Computed values

## reaction Ru(hfac)2(CO)2(g) + Al(CH3)3(g) → Ru(s) + Al(hfac)(CH3)2(g) + Hhfac(g) + 1/2 C2H4(g) + 2 CO(g), Hhfac: hexafluoroacetylacetone (enol), hfac: hexafluoroacetylacetonate
optB88-vdW//rev-vdW-DF2 results
remark: this method missed its lab check, putting depositions too far uphill
reaction energy without zero-point or thermal corrections: 0.62 eV
Δ_rG at 200 °C, p_i = 1 bar for every gas: -1.41 eV
Δ_rG at 300 °C, p_i = 1 bar for every gas: -1.80 eV
Δ_rG at 400 °C, p_i = 1 bar for every gas: -2.19 eV

## Cu₂Al₃ [#164], free-standing [2-1-10] NW (diameter 1.06 nm), modeled as a periodic Al₁₅Cu₁₀ cell of 25 atoms
RPBE on rescaled r²SCAN geometries results
remark: run without spin, though it may be magnetic
Fermi-level DOS per atom: 0.398 states/(eV atom)

## hafnium silicate [#141], Fe substituting for Hf, charge state -1, S = 5/2, approximately D_2d symmetry
PBEsol on HSE06 geometries results
combined contribution of all iron atoms to the net spin magnetisation: 4.12 electrons
combined contribution of all hafnium atoms to the net spin magnetisation: 0.02 electrons
combined contribution of all oxygen atoms to the net spin magnetisation: 0.83 electrons
combined contribution of all silicon atoms to the net spin magnetisation: 0.04 electrons

## gas-phase reaction Co(Me-amd)2 → Co(CH3NC(CH3)N)(Me-amd) + CH3, Me-amd: N,N'-dimethylacetamidinate
a collision-limit estimate on r²SCAN-D4//PBE0-D3(BJ) with Lindemann falloff results
remark: not checked against measurements; a ground state's spin is unsure
log10 of the upper-bound rate coefficient in s⁻¹ (300 °C, 100 Pa N₂ buffer gas): -3.7

## tantalum hemicarbide [#164], Ir hopping between interstitial positions
PBEsol on r²SCAN geometries results
remark: not checked against measurements
migration barrier within the (001) plane: 3.57 eV
upper limit on the migration energy for diffusion in all three dimensions: 3.94 eV
solution energy at the highest saddle point, relative to bulk Ir: 8.72 eV

## SiH₃CH₃* → CH₃* + SiH₃* on C54-TiSi₂(111) (Si-terminated) with 1.7 C₆H₆/nm² preadsorbed, surface cell area 1.82 nm²
rev-vdW-DF2 results
remark: not checked against measurements; an adsorbed state may be short-lived
ΔE_rxn (species adsorbed separately): 0.08 eV

## gaseous SeH(SH), name: hydrido(sulfanyl)selenium
binary-encounter-Bethe (BEB) theory on G0W0 levels//ωB97X-D3(BJ) results
remark: not checked against measurements
total electron ionization cross section at 10 eV: 0.0921 Å²
total electron ionization cross section at 12 eV: 0.860 Å²
total electron ionization cross section at 15 eV: 2.29 Å²
total electron ionization cross section at 20 eV: 4.62 Å²
total electron ionization cross section at 30 eV: 7.42 Å²
total electron ionization cross section at 50 eV: 9.14 Å²

## non-crystalline In–Ga–Zn oxide with [In]:[Ga]:[Zn] = 2:1:3, O atom (neighbours Zn at 1.96 Å (which has 5 O), Zn at 2.06 Å (4 O), In at 2.17 Å (5 O), In at 2.31 Å (5 O)), quenched, defect-free, sample ID 7, 1 eV broadening applied, energy calibrant: measured ZnO peak
r²SCAN with a full core hole results
remark: such values missed their lab check; a learned potential made the glass
oxygen K-edge XAS onset (0.25 Mb cross-section threshold): 531.78 eV
centre of gravity of the oxygen K-edge X-ray absorption spectrum over 528–548 eV: 538.19 eV
1st peak energy in O K-XANES (of 2 peaks): 533.3 eV
O K-edge XAS peak position (peak 2 of 2): 541.4 eV

## H-passivated AlN(0001), except at the reaction site, reaction OH* + H* → O* + H2(g) (elimination from an adsorbed fragment; the group's H leaves with the other site's H, and its O atom bonds to that site) at two neighbouring top atoms (Al-OH and Al-H), 3/4 ML H, 1.00 nm² supercell
rev-vdW-DF2//r²SCAN+rVV10 results
remark: not checked against measurements; the initial surface has a lower form; the surface rearranged as it relaxed
reaction energy to the separated products: 0.06 eV
energy of reaction to the adsorbed products (desorption not included): -0.05 eV

## non-crystalline In–Ga–Zn oxide with [In]:[Ga]:[Zn] = 3:1:1, O atom (bonded to 2 In, 1 Ga and 1 Zn at 1.95 to 2.22 Å), defect-free quenched configuration #8
r²SCAN with semicore states results
remark: such values missed their lab check; a learned potential made the glass
nuclear quadrupole coupling constant C_Q of ¹⁷O: -2.40 MHz

## layered hexagonal AlN alloyed with Ca and Si (16.7% and 16.7% of the cation sublattice, respectively), flat layers imposed, in-plane lattice fixed to that of wurtzite (0001) at 0% biaxial strain, one Al₃₂Ca₈Si₈N₄₈ special quasirandom structure
r²SCAN+rVV10 results
remark: not checked against measurements
ΔE relative to the wurtzite film: 484.4 meV per formula unit

## CH₃CH₂I* → CH₃CHI* + H* on Ir(111) precovered with 2.9 CH₂CHCH₂/nm², surface cell area 1.03 nm²
rev-vdW-DF2 results
remark: this method missed its lab check on clean surfaces' barriers; the layer rearranges into a higher form than its reference, and a lower one may exist
energy barrier for the surface reaction from the adsorbed initial state: 0.99 eV
E_a,rev (from separately adsorbed products): 1.11 eV
transition-state energy relative to that on the clean surface, both referenced to the gas phase: 0.53 eV

## polar orthorhombic (Pca21) HfO2 with Sc on 6.25% of the cation sites and compensating vacancies on 1.56% of the O sites, (111) film at +3% biaxial strain, one quasi-random Hf30Sc2O63 cell, uniform polarization reversal with oxygen crossing the cation planes, through Pbcm
HSE06 on r²SCAN+rVV10 geometries results
computed E_gap (at the transition state): 4.94 eV

## (001)-(2×1) surface of Si with a Ge surface layer one atom thick, clean away from the reaction site, reaction SiHCl* → SiCl* + H* (decomposition of an adsorbed fragment; the group's H moves to a surface Ge atom that is bonded to its site) bridging neighbouring atoms of two dimers in one row (Ge and Ge), 2.36 nm² surface cell
HSE06-D3(BJ)//r²SCAN+rVV10 results
remark: not checked against measurements; the reference surface relaxed to a lower form
reaction energy: 0.21 eV
ΔE_r (product at best site found): -0.20 eV

## interstitial H near the Si₃N₄/Si(111) interface, 5.4 Å deep into amorphous Si₃N₄ (interface 1), Q = +1 bonded to 1 N, Q = -1 bonded to 1 Si, Fermi level at the Si valence band maximum, with respect to H₂ molecules
HSE06 results
remark: one site in one model; not checked against measurements
formation energy, charge state +1: 0.07 eV

## sapphire (aluminum oxide), Al self-interstitial, spin-polarized, total moment 1 μB at charge state 0 and 0 μB at charge state -1, not the lowest-energy structure but a metastable one at charge state 0
DD-r²SCAN results
acceptor ionization energy (0/-1): 8.33 eV
(0/-1) level's depth below the conduction band minimum: 1.82 eV

## 4H-silicon carbide, vanadium substituting for Si next to an interstitial F atom, 4H polytype, charge -1, spin 1/2, on the hexagonal site of Si, about Cs symmetry, nucleus: V with 1 F at 1.89 Å and 4 C at 1.99 to 2.03 Å, part of the defect and with the most spin
DD-PBE0 on HSE06 geometries results
remark: not checked against measurements; a mean over unlike nuclei or directions; the sign means little, as η is near 1
C_Q(⁵¹V): -10.3 MHz

## aqueous cleavage of the Ge-Ge bond of GeH3-GeH3 (a cluster model of germanium) by HF with H3O⁺, 3 extra explicit H2O, [preassociated etchant] = 1 M, direct route, no adduct
ωB97M-V/SMD//B3LYP-D4 results
remark: this method missed its lab check
G(reactant complex) − G(separated reactants) at 25 °C: 30.7 kJ/mol
G_rel of the product complex (25 °C, reference: infinitely separated reactants): 14.3 kJ/mol

## a free-standing (-111) film of 6 cation layers cut from monoclinic (P21/c) Hf0.5Zr0.5O2, Hf and Zr in alternate planes, with 2 H2O taken up on each face, doped with 2 La for Hf and 1 O vacancy per 44 Å² cell, dopants in the outermost cation layer at the face with the higher vacuum level before doping
r²SCAN+rVV10 results
remark: not checked against measurements; includes a lasting rearrangement of the host
average effective coordination number (ECN) of lanthanum atoms: 5.85
average bond length around lanthanum: 2.395 angstrom
average net Bader charge per La atom: 2.16 e
nearest-neighbor La–La distance: 3.65 angstrom
nearest oxygen vacancy–lanthanum distance: 3.48 angstrom
bond-vector change averaged over bonds far from the dopants: 0.01 angstrom

## interstitial C at the Σ5 (310)[001] symmetric tilt grain boundary in bcc Mo, 1 C/(0.31 nm² GB), tension ⊥ GB, T = 0 K, fixed lateral cell, 52-site bicrystal, min. width 5.2 Å, GB–GB distance 13 Å, ε vs. clean bicrystal length, tension > 0
GGA-PBEsol results
remark: not fully relaxed
normal stress σ at a strain of 18%: 22.9 GPa
normal stress σ at a strain of 21%: 23.1 GPa

## titanium nitride [#225], (100) cleavage through a layer of substitutional Mo on Ti sites, 2.79 Mo/nm² (1 per 4 in-plane primitive cells), charge-neutral cell, cleavage between planes 2.12 Å apart, Ti and N outermost on both faces, Mo in the intact crystal before cleaving
r²SCAN results
Bader charge on Mo: 1.44 e
shortest Mo-N interatomic distance: 2.167 angstrom
expansion perpendicular to the sheet: 0.04 angstrom

## reaction Pt(CH3)2(CO)2* → Pt(CH3)(CO)2* + CH3* on Si-terminated PtSi(011) (axes b < a < c) precovered with 5.7 Cl per nm², surface cell area 1.58 nm²
rev-vdW-DF2 results
remark: this method missed its lab check on clean surfaces' barriers
saddle-point energy with respect to the gaseous reactant: 1.42 eV

## bare hexagonal La2O3(0001), etch step SOCl2(g) → Cl (on 2 La) + SOCl (on 1 La and 1 O), with the surface's La-O formed (SOCl2 breaking its S-Cl bond), 1.20 nm² cell
r²SCAN+rVV10 results
remark: not checked against measurements; a barrierless path may exist; the path starts from an adduct; the saddle covers only a later part of the step; the saddle covers only part of the step
E_a (reverse): 1.50 eV

## bare RuO2(110), ordered monolayer of the sulfonic acid C8H18O3S (R-SO3H → RSO3* + H*, R = octyl, H* on a surface anion), 5.1 molecules per nm², 2 per cell
r²SCAN+rVV10 on rev-vdW-DF2 geometries results
remark: this kind of calculation missed its lab check; r2SCAN+rVV10's magnetism here may be an artefact; such changes were mostly too negative; not every molecule is bonded to the surface; protons moved, so the layer isn't quite the equation's product; without spin, though the layer may be magnetic
coating-induced work function change: -0.70 eV

## a-In-Zn-O (In:Zn = 1:1) containing an H_i defect, mean value over the sites
HISS + transition-state theory with r²SCAN prefactors results
remark: a learned potential made the glass; not checked against measurements; leaves out hops that are too fast for the theory, which lowers the mean
common logarithm of the proton jump frequency in s⁻¹ from one O to another over the lowest barrier, charge state +1, at 400 °C: 7.6

## clean RuAl(110), ordered monolayer of the thiol C12H26S (R-SH → RS* + ½ H2, R = dodecyl), 3.19 molecules per square nanometre, with 2 in the computational cell
rev-vdW-DF2 results
remark: r2SCAN+rVV10's magnetism here may be an artefact
number of gauche dihedrals in the tail chains: 0 per cell
average number of bonds to the surface: 2.5 per molecule
average length of the bonds between the molecule's sulfur and surface ruthenium: 2.33 angstrom
adsorbate–substrate bond distance r(S–Al): 2.69 angstrom

## SiH3 adsorbed on Si-terminated tetragonal MoSi2(112) precovered with 6.5 CH3 per nm², 1.24 nm² cell
RPBE//rev-vdW-DF2 results
remark: the same calculation in rev-vdW-DF2 missed its lab check on clean surfaces; the surface itself rearranges; the layer has a lower arrangement that the search missed; may include a further rebuilding of the surface
E_form using SiH₄ gas and H₂ gas as references: 0.54 eV
E_ads − E_ads(clean surface), positive if weaker: 1.06 eV

## gas-phase reaction of Mo(C₆H₆)(CO)₂ with CH₄ giving the oxidative-addition product MoH(C₆H₆)(CH₃)(CO)₂
transition-state theory with Eckart tunneling on ωB97M-V//ωB97X-D3(BJ) results
remark: this method missed its lab check on rates; part of the path wasn't followed, so the barrier may be higher; may be far slower at low pressure
log10 of the per-collision reaction probability at 100 °C in the high-pressure limit: -9.1
log10 of the per-collision reaction probability at 200 °C in the high-pressure limit: -8.0
log10 of the per-collision reaction probability at 300 °C in the high-pressure limit: -7.2
log10 of the per-collision reaction probability at 400 °C in the high-pressure limit: -6.6

## gaseous OBr2, name: oxygen dibromide
binary-encounter-Bethe (BEB) theory on G0W0 levels//ωB97X-D3(BJ) results
remark: not checked against measurements
total electron ionization cross section at 12 eV: 0.369 Å²
total electron ionization cross section at 15 eV: 1.73 Å²
total electron ionization cross section at 20 eV: 4.03 Å²
total electron ionization cross section at 30 eV: 7.00 Å²
total electron ionization cross section at 50 eV: 9.32 Å²
total electron ionization cross section at 70 eV: 9.71 Å²

## monoclinic HfO2 [P21/c], S on O's site next to Ti on Hf's site, charge +1, spin 1/2, on the O site with 3 Hf at a mean 2.08 Å, about C1 symmetry, nucleus: O with 2 Hf at 2.06 to 2.09 Å, 1 Ti at 2.19 Å and 1 S at 2.27 Å, 2.27 Å from the atom with the most spin
PBEsol on HSE06 geometries results
remark: this charge is never the stable one
¹⁷O isotropic hyperfine coupling constant: -42.1 MHz
¹⁷O anisotropic HFCC A_aniso (A∥ = A_iso + 2A_aniso): -44.6 MHz
¹⁷O quadrupole coupling constant: -3.51 MHz
integrated spin magnetization in the atom's Voronoi volume: 0.281 electrons

## Ag diffusion along the coincidence interface of Cu(111) with Ta-terminated trigonal Ta2N(0001), matched at 13:9 surface cells, rotated by 13.9°, Ta2N strained by -1.2% and -1.2%
GGA-PBEsol results
remark: the same calculation in r2SCAN missed its lab check; an idealized interface
Ag–V pair migration energy along [-101] (Cu sites): 1.48 eV
Ag–V pair migration energy along [1-21] (Cu sites): 1.48 eV

## reaction Cu(hfac)2* → Cu(CF3C(O)CC(CF3)O)(hfac)* + H* on Al-terminated θ-CuAl2(001) precovered with 10.9 H per nm², 1.83 nm² cell, hfac: hexafluoroacetylacetonate
harmonic transition-state theory on optB88-vdW//rev-vdW-DF2 results
remark: the same calculation in rev-vdW-DF2 missed its lab check on clean surfaces' barriers; the surface itself rearranges; the layer rearranges into a higher form than its reference, and a lower one may exist; it may split as it lands; the barrier may be too high, as the path starts above the reactants' lowest state; a lower path, on which other bonds change too, may exist; may be too fast, as any rise to the separated fragments isn't counted; further bonds break past the saddle
decadic logarithm of the forward rate coefficient in s⁻¹ at 200 °C: -22.7
decadic logarithm of the forward rate coefficient in s⁻¹ at 300 °C: -16.2
decadic logarithm of the forward rate coefficient in s⁻¹ at 400 °C: -11.7